DFT results

1. ordered Hg0.125Cd0.875Te (F-43m, No. 216), interstitial H atom (H_i): r2SCAN+rVV10 with HSE06 band edges transition level above valence band (+1/-1) 1.09 eV, transition level below conduction band (+1/-1) 0.19 eV
2. Pb2ZrTiO6 (P4mm), Al on Ti's site: HSE06 transition level above valence band (+1/-1) 0.50 eV, transition level below conduction band (+1/-1) 2.97 eV
3. Dy2ZnS4 (Pnma), Zn on S's site, site 8d at 0.17 0.52 0.25: DD-RSH-CAM (remark: further charges may be stable; 4f levels left out) transition level above valence band (+4/+2) 1.76 eV, transition level below conduction band (+4/+2) 2.09 eV, transition level above valence band (+2/0) 2.92 eV, transition level below conduction band (+2/0) 0.93 eV, transition level above valence band (0/-1) 3.62 eV, transition level below conduction band (0/-1) 0.23 eV
4. α-quartz SiO2, Zr-N pair (Zr_Si–N_O): r²SCAN transition level above valence band (+2/+1) 0.71 eV, transition level above valence band (+1/0) 0.78 eV, transition level above valence band (0/-1) 2.72 eV
5. ordered Ga0.25Al0.75N (Pm, No. 6), Mg-for-Ga substitution (Mg_Ga): HSE06 (remark: further charges may be stable) transition level above valence band (0/-1) 0.69 eV, transition level below conduction band (0/-1) 4.24 eV
6. Ba2BiSbO6 (R-3, No. 148), Si-for-Sb substitution (Si_Sb): r2SCAN with HSE06 band edges transition level above valence band (+1/-1) 0.75 eV, transition level below conduction band (+1/-1) 2.12 eV
7. C20H14O2 (P-1, No. 2), C-site vacancy (V_C), Wyckoff site 2i, x = 0.25, y = 0.27, z = 0.47: HSE06 transition level above valence band (+1/0) 0.10 eV, transition level below conduction band (+1/0) 3.48 eV
8. monoclinic HfO2, vacancy-Ti pair (V_O–Ti_Hf): r²SCAN transition level above valence band (+2/+1) 2.55 eV, transition level above valence band (+1/0) 3.39 eV, transition level above valence band (0/-1) 3.74 eV, transition level above valence band (-1/-2) 4.38 eV
9. YOF (P21/c, No. 14), interstitial Y (Y_i): r2SCAN with HSE06 band edges (remark: further charges may be stable) transition level above valence band (+3/+2) 3.93 eV, transition level below conduction band (+3/+2) 2.73 eV, transition level above valence band (+2/+1) 4.48 eV, transition level below conduction band (+2/+1) 2.18 eV, transition level above valence band (+1/0) 5.52 eV, transition level below conduction band (+1/0) 1.14 eV
10. cubic RuTe2, interstitial H atom (H_i): r2SCAN with HSE06 band edges transition level above valence band (+1/0) 0.73 eV, transition level below conduction band (+1/0) 0.01 eV
11. alpha-V2O5 (Pmmn, No. 59), interstitial H atom (H_i): HSE06 transition level above valence band (+1/0) 2.66 eV, transition level below conduction band (+1/0) 0.61 eV
12. pyrochlore La2Hf2O7 (Fd-3m, No. 227), interstitial H atom (H_i): DD-RSH-CAM transition level above valence band (+1/-1) 4.56 eV, transition level below conduction band (+1/-1) 2.64 eV
13. BaSr2As2 (P-3m1, No. 164), interstitial As (As_i): r2SCAN+rVV10 with HSE06 band edges transition level above valence band (-1/-2) 1.49 eV, transition level below conduction band (-1/-2) 0.53 eV, transition level above valence band (-2/-3) 1.64 eV, transition level below conduction band (-2/-3) 0.39 eV
14. Bi12SnO20 (I23, No. 197), F-for-O substitution (F_O), Wyckoff 8c, x = 0.39, y = 0.39, z = 0.39: HSE06 transition level above valence band (+1/-1) 2.71 eV, transition level below conduction band (+1/-1) 0.80 eV
15. spinel ZnIn2O4 (Fd-3m, No. 227), F-for-O substitution (F_O): r2SCAN with HSE06 band edges transition level above valence band (+1/0) 2.92 eV, transition level below conduction band (+1/0) 0.03 eV
16. tetragonal BaTiO3 (P4mm), As on O's site, site 1b at 0.5 0.5 0.04: r2SCAN with HSE06 band edges (remark: further charges may be stable; By its imaginary polar vibration the perfect crystal would distort at 0 K, and these numbers are for the undistorted form) transition level above valence band (+3/+1) 2.32 eV, transition level below conduction band (+3/+1) 0.99 eV, transition level above valence band (+1/0) 2.32 eV, transition level below conduction band (+1/0) 0.99 eV, transition level above valence band (0/-1) 2.35 eV, transition level below conduction band (0/-1) 0.96 eV